Simulation summary

With DFT (r2SCAN), we obtain for the Ti-Rh-Ga compound Ti2RhGa2 (P4/mbm) an ε″ (interband, 0.5 eV) of 35, an ε″ (interband, 0.75 eV) of 31, an ε″ (interband, 1 eV) of 37, an ε″ (interband, 1.25 eV) of 31, an ε″ (interband, 1.5 eV) of 25 and an ε″ (interband, 2 eV) of 29.
Calculations on sodium technetium hydride (Na2TcH9) (P-62m) with hybrid DFT (HSE06) yield a computed band gap of 5.61 eV.
With r2SCAN + SOC, we obtain for C12H16N2OS (P-1) a spin splitting ΔEVB of 0.00 meV, a valence-band linear Rashba/Dresselhaus spin-splitting coefficient of 0.00 eV Å, a spin splitting of the conduction band of 0.00 meV and a spin-splitting coefficient αCB of 0.00 eV Å.
Calculations on La2BiO5 (C2) with hybrid DFT (HSE06) yield a computed Eg^dir of 2.50 eV, a computed band gap including spin-orbit coupling of 2.02 eV and a computed minimum direct band gap with spin-orbit coupling of 2.46 eV.
Calculations on SbO2F (Cc) with DFT (r2SCAN) yield an electron effective mass me* at 25° from the (001) normal of 0.41 m_0, an electron m* (∥ b) of 0.51 m_0 and an electron effective mass me* at 4° to [10−1] of 0.57 m_0.
With DFT (r2SCAN), we obtain for the Hf-Ga compound Hf5Ga6 (Cmmm) a 400–700 nm absorption cross section per volume of a sphere in water in the small-particle limit of 14 μm²/μm³ and a 700–1350 nm absorption cross section per volume of a sphere in water in the small-particle limit of 6.0 μm²/μm³.
With DFT (r2SCAN), we obtain for the Ti-Zn compound TiZn16 (Cmcm) a bulk modulus B0 of 96 GPa.
With DFT (r2SCAN), we obtain for the Ba-Au-In compound BaAu11In (C2/m) a minimum Au–Au interatomic distance of 2.78 Å, a first-neighbor distance r(Au–In) of 2.78 Å and a first-neighbor distance r(Ba–Au) of 3.41 Å.